HSE06 on r2SCAN geometries gives an In atom (bonded to 6 O; 3.81 Å from the defect) at interstitial H (charge -1; as a hydroxyl; nearest metals Zn at 2.6 Å, Zn at 2.7 Å, In at 2.7 Å, Ga at 3.0 Å and Zn at 3.2 Å) in amorphous In-Ga-Zn oxide (In:Ga:Zn = 2:1:2) (remark: such values missed their lab check, which had only other elements; a learned potential made the glass; it may ionize in a larger cell; metals trap two of the electrons, and in HSE06 such forms are almost never as stable as charge +1; includes a lasting rearrangement of the glass; the sign means little, as η is near 1) a C_Q (e²qQ/h) of ¹¹⁵In of 236 MHz.
r2SCAN with semicore states predicts that an In atom (bonded to 6 O at 2.05 to 2.32 Å) in am-In2O3 (pristine, quenched model 5) (remark: such values missed their lab check, which had only other elements; a learned potential made the glass) has a C_Q (e²qQ/h) of ¹¹⁵In of -157 MHz.
LAK on r2SCAN geometries gives an In atom (bonded to 6 O; 3.56 Å from the defect) at an O vacancy with one H 2.3 Å away (charge +1; as H on metal; the missing O was bonded to 1 In, 1 Ga and 2 Zn; the metals nearest to the vacant site are Ga at 2.0 Å, Zn at 2.2 Å, Zn at 2.4 Å, In at 3.0 Å and Ga at 3.1 Å) in am-InGaZnO4 (remark: such values missed their lab check, which had only other elements; a learned potential made the glass) a C_Q (e²qQ/h) of ¹¹⁵In of -102 MHz.
LAK on r2SCAN geometries gives an In atom (bonded to 5 O at 2.06 to 2.18 Å) in amorphous In-Zn oxide (In:Zn = 5:1) (defect-free, quenched sample 5) (remark: such values missed their lab check, which had only other elements; a learned potential made the glass) a C_Q (e²qQ/h) of ¹¹⁵In of 312 MHz.
HSE06 on r2SCAN geometries gives an In atom (bonded to 5 O; 2.58 Å from the defect) at an O vacancy with one H 2.2 Å away (charge -1; as H on metal; the missing O was bonded to 1 In, 1 Ga and 2 Zn; the metals nearest to the vacant site are Zn at 1.4 Å, Ga at 1.5 Å, Zn at 2.0 Å, In at 2.4 Å and Zn at 3.4 Å) in amorphous In-Ga-Zn oxide (In:Ga:Zn = 4:2:3) (remark: such values missed their lab check, which had only other elements; a learned potential made the glass; it may ionize in a larger cell; metals trap two of the electrons, and in HSE06 such forms are almost never as stable as charge +1) a C_Q (e²qQ/h) of ¹¹⁵In of -166 MHz.
LAK on r2SCAN geometries predicts that an In atom (bonded to 5 O; 3.97 Å from the defect) at an O vacancy (charge +2; the missing O was bonded to 1 In and 2 Ga; nearest metals In at 1.8 Å, Ga at 2.2 Å, Ga at 2.5 Å, In at 3.2 Å and Ga at 3.5 Å) in amorphous In-Ga-Zn-O (In:Ga:Zn = 1:4:1) (remark: such values missed their lab check, which had only other elements; a learned potential made the glass; includes a lasting rearrangement of the glass) has a C_Q (e²qQ/h) of ¹¹⁵In of 133 MHz.
r2SCAN with semicore states predicts that an In atom (bonded to 6 O at 2.05 to 2.43 Å) in a-In-Zn-O (cation ratio In:Zn = 1:3) (pristine, quenched model 6) (remark: such values missed their lab check, which had only other elements; a learned potential made the glass; the sign means little, as η is near 1) has a C_Q (e²qQ/h) of ¹¹⁵In of 215 MHz.
r2SCAN meta-GGA gives an In atom (bonded to 6 O; to 5 O without the defect; 2.84 Å from the defect) at interstitial H (charge -1; as a hydroxyl; nearest metals Ga at 2.3 Å, In at 2.5 Å, In at 2.5 Å, In at 2.8 Å and Ga at 3.1 Å) in a-In-Ga-O (cation ratio In:Ga = 1:2) (remark: such values missed their lab check, which had only other elements; a learned potential made the glass; metals trap two of the electrons, and in HSE06 such forms are almost never as stable as charge +1; includes a lasting rearrangement of the glass) a C_Q (e²qQ/h) of ¹¹⁵In of 69 MHz and an asymmetry parameter of the nuclear quadrupole interaction of 0.87.
r2SCAN meta-GGA gives an In atom (bonded to 6 O; 3.89 Å from the defect) at an O vacancy holding two H (charge 0; as two H on metals; the missing O was bonded to 4 In; nearest metals In at 2.1 Å, In at 2.3 Å, In at 2.4 Å, In at 2.8 Å and Zn at 3.7 Å) in a-In-Zn-O (cation ratio In:Zn = 2:1) (remark: such values missed their lab check, which had only other elements; a learned potential made the glass) a C_Q (e²qQ/h) of ¹¹⁵In of 91 MHz and an asymmetry parameter of the nuclear quadrupole interaction of 0.74.
r2SCAN meta-GGA predicts that an In atom (bonded to 5 O and 1 H; to 6 O without the defect; 2.27 Å from the defect) at an O vacancy holding one H (charge -1; as H on metal; the missing O was bonded to 1 In and 3 Zn; nearest metals Zn at 1.9 Å, Zn at 2.0 Å, Zn at 2.1 Å, In at 2.6 Å and Zn at 3.1 Å) in a-In-Zn-O (cation ratio In:Zn = 1:5) (remark: such values missed their lab check, which had only other elements; a learned potential made the glass; metals trap two of the electrons, and in HSE06 such forms are almost never as stable as charge +1) has a C_Q (e²qQ/h) of ¹¹⁵In of 219 MHz and an asymmetry parameter of the nuclear quadrupole interaction of 0.62.
LAK on r2SCAN geometries gives an In atom (bonded to 6 O; 3.71 Å from the defect) at an O vacancy holding one H (charge -1; as H on metal; the missing O was bonded to 2 In and 2 Ga; nearest metals In at 1.6 Å, In at 2.0 Å, Ga at 2.2 Å, Ga at 3.0 Å and Ga at 3.3 Å) in amorphous In-Ga oxide (In:Ga = 2:1) (remark: such values missed their lab check, which had only other elements; a learned potential made the glass; it may ionize in a larger cell; metals trap two of the electrons, and in HSE06 such forms are almost never as stable as charge +1; includes a lasting rearrangement of the glass) a C_Q (e²qQ/h) of ¹¹⁵In of 128 MHz.
r2SCAN with semicore states gives an In atom (bonded to 5 O at 2.02 to 2.18 Å) in amorphous In-Ga-Zn-O (In:Ga:Zn = 10:1:1) (pristine, quenched model 5) (remark: such values missed their lab check, which had only other elements; a learned potential made the glass) a C_Q (e²qQ/h) of ¹¹⁵In of -169 MHz.
LAK on r2SCAN geometries predicts that an In atom (neighbours O at 2.06, 2.08, 2.12, 2.12 and 2.39 Å; nearest metal In at 3.10 Å; 2.15 Å from the defect) at an O vacancy (charge +2; the missing O was bonded to 3 In and 1 Ga; nearest metals In at 2.2 Å, In at 2.3 Å, Ga at 2.4 Å, In at 2.5 Å and In at 3.3 Å) in amorphous In-Ga-Zn oxide (In:Ga:Zn = 2:1:1) (remark: such values missed their lab check, which had only other elements; a learned potential made the glass; the sign means little, as η is near 1) has a C_Q (e²qQ/h) of ¹¹⁵In of 204 MHz and an asymmetry parameter of the nuclear quadrupole interaction of 0.97.
LAK on r2SCAN geometries gives an In atom (bonded to 6 O at 2.12 to 2.30 Å) in amorphous In-Ga-Zn-O (In:Ga:Zn = 5:1:6) (pristine, quenched model 5) (remark: such values missed their lab check, which had only other elements; a learned potential made the glass) a C_Q (e²qQ/h) of ¹¹⁵In of 125 MHz.
r2SCAN meta-GGA gives an In atom (bonded to 5 O; 3.17 Å from the defect) at interstitial H (charge -1; as a hydroxyl; nearest metals Ga at 2.4 Å, In at 2.8 Å, In at 3.0 Å, In at 3.2 Å and Ga at 3.2 Å) in amorphous In-Ga-Zn-O (In:Ga:Zn = 3:2:1) (remark: such values missed their lab check, which had only other elements; a learned potential made the glass; it may ionize in a larger cell; metals trap two of the electrons, and in HSE06 such forms are almost never as stable as charge +1; includes a lasting rearrangement of the glass) a C_Q (e²qQ/h) of ¹¹⁵In of 204 MHz and an asymmetry parameter of the nuclear quadrupole interaction of 0.75.
r2SCAN with semicore states gives an In atom (bonded to 6 O at 2.08 to 2.44 Å) in a-In-Ga-O (cation ratio In:Ga = 3:1) (pristine, quenched model 8) (remark: such values missed their lab check, which had only other elements; a learned potential made the glass) a C_Q (e²qQ/h) of ¹¹⁵In of 194 MHz.